Computed values

When B2O3 (amorphous, vitreous) is measured, the density is 1.81 g/cm³. At the r2SCANh level, hexagonal B2O3 (P-62c) shows a calculated least direct gap of 8.09 eV, a density of 1.02 g/cm³ and an energy above competing phases of 40 meV/atom.